Computed values

Formula & Space group & Case & Method & Remark & Result \\
\hline
NbMo4SSe9 & Cm & two-dimensional structure, thickness of 2 layers & rVV10 & doubtful & work function φ 5.57 eV \\
NiIn5 & I4/mcm & neutral Ni vacancy, 24-atom cell & hybrid DFT (HSE06) & - & DOS within ~0.4 eV of E_F 0.320 states/eV per atom \\
HfTaS2Te2 & - & sheet & DFT (PBEsol) & - & DOS within ~0.4 eV of E_F 0.424 states/eV per atom \\
Ca3PdGa3Ge2 & P31m & - & optB88-vdW & - & DOS within ~0.4 eV of E_F 0.359 states/eV per atom \\
InGaSeTe & P3m1 & two-dimensional structure, thickness of 2 layers & HSE06+D3 & - & energy of cleavage 0.19 J/m^2 \\
hexagonal TbH3O3 & P63/m & - & DFT (r2SCAN) & - & E_form -2.07 eV/atom \\
MgHf4InN2 & P-6m2 & neutral Hf on the In site (Hf_In), cell size N_atoms = 32 & DFT (LDA) & - & DOS within ~0.4 eV of E_F 0.544 states/eV per atom \\
delafossite cuprous aluminate & R-3m & Cu-site Bi (Bi_Cu), 1/13 substitution & DFT (r2SCAN) & - & total magnetization of the cell 2 μB \\
hematite (iron(III) oxide) & - & (11-20) surface, film 4.7 angstroms in thickness & hybrid DFT (HSE06) & - & largest on-site spin moment 3.837 μB \\
Zr3N2 & Immm & neutral N vacancy, 35-atom cell, Zr-rich & r2SCAN+SOC & - & formation energy E_f 0.15 eV \\
Ti2Ru6B & Fm-3m & - & DFT (r2SCAN) & - & density ρ 9.773 g/cm^3; mean nearest-neighbour (NN) spacing 2.221 Å; unit cell dimension a 7.854 Å; mean interatomic distance between titanium and its 12 nearest neighbouring atoms 2.779 Å \\
Zn2Cu3NiSe8 & Imm2 & - & WC & doubtful: it includes the strain energy of another functional's geometry & E_form -0.08 eV/atom \\
Zr2Nb3Fe & R-3m & - & PET-OMat-S (machine-learned potential) & - & E_form -0.05 eV/atom \\
LaAuSn(11-20) surface & P6_3mc & film 7.1 angstroms in thickness & HSE03 & - & work function φ 3.82 eV \\
Ag5Al(10-10) surface & P-62m & film 4.3 angstroms in thickness & DFT (PBEsol) & - & DOS within ~0.2 eV of E_F 0.335 states/eV per atom \\
Zr8Zn3CdO2 & P1 & - & DFT (r2SCAN) & - & DOS within ~0.4 eV of E_F 0.716 states/eV per atom; mixing enthalpy with respect to C2/m Zr4Zn2O and C2/m Zr4Cd2O 13.69 meV/atom \\
Pd7Te & Fm-3m & neutral Pd-on-Te antisite, 32-atom cell, Te-rich & DFT (r2SCAN) & - & formation energy E_f 0.88 eV \\
MnGa & R-3m & Mn-site Fe (Fe_Mn) (site 1 of 3), 1/13 substitution & r2SCAN+rVV10 & doubtful: it includes the strain energy of another functional's geometry & energy of substitution -0.25 eV \\
Ba2As & I4/mmm & Pb substituting for As, 1 in 10 & PET-OMAD-S (machine-learned potential) & - & energy of substitution 1.31 eV \\
K2TlBr3 & Immm & (001) surface, 20.9 Å film & LAK & - & CBM depth below vacuum 1.27 eV \\
VMnGa & I4mm & - & MACE-MPA-0 (machine-learned potential) & - & G_Hill 83.35 GPa; E_Hill 210.1 GPa; C11 231.3 GPa; C12 107.0 GPa; C13 100.9 GPa; C33 233.2 GPa \\
Ag2Te2S & P-1 & Se substituting for Te (next to 3 Ag and 1 Te), 1 in 12 & DFT (r2SCAN) & - & unit cell dimension a 4.316 Å; unit-cell edge length b 7.246 Å; cell length c 8.895 Å; average distance from the dopant site to its 4 nearest neighbors 2.709 Å; atomic volume change ΔΩ/Ω_0 -1.279 % \\
Ga5Al3Se7S & P3m1 & Se-site P (P_Se) (site 3 of 7), 14.3% P-doped & rVV10 & doubtful & total magnetization of the cell 0.225 μB; largest on-site spin moment 0.078 μB \\
Mg3YCu3(0001) surface & P6_3/m & film 8.7 angstroms in thickness & DFT (LDA) & - & DOS within ~0.2 eV of E_F 0.592 states/eV per atom \\
HfMoSb & I4/mmm & neutral Hf-on-Mo antisite, 30-atom cell, from the pure elements & DFT (r2SCAN) & - & formation energy E_f 0.41 eV \\
Ti2Pt2CoCu3 & Pm & - & DFT (r2SCAN) & - & mean interatomic distance between copper and its 12 nearest neighbouring atoms 2.648 Å; mean interatomic distance between cobalt and its 12 nearest neighbouring atoms 2.648 Å \\
CdAs2 & P21/c & (001) surface, 8.2 Å film & DFT (PBEsol) & - & CBM depth below vacuum 4.19 eV \\
MgCu2SiSe4 & Pmn2_1 & Se-site Cl (Cl_Se) (site 1 of 3), 1/16 substitution & DFT (r2SCAN) & - & unit cell dimension a 7.906 Å; unit-cell edge length b 6.909 Å; cell length c 6.503 Å; average distance from the dopant site to its 4 nearest neighbors 2.586 Å; atomic volume change ΔΩ/Ω_0 1.060 % \\
AuAg2 & P-62m & Au-site Cu (Cu_Au) (site 1 of 2), 1/9 substitution & PET-MAD-S 1.6 (machine-learned potential) & - & energy of substitution 0.37 eV \\
TiSn2Pt2Se10 & P3m1 & - & SOGGA & - & calculated E_gap (HOMO-LUMO) 0.000 eV \\
LaFe3Ge2 & P63/mmc & - & DFT (PBEsol) & - & unit cell dimension a 3.998 Å; cell length c 13.96 Å \\
WTiO4(110) surface & I4_1md & film 9.5 angstroms in thickness & DFT (r2SCAN) & - & calculated E_g 0.00 eV \\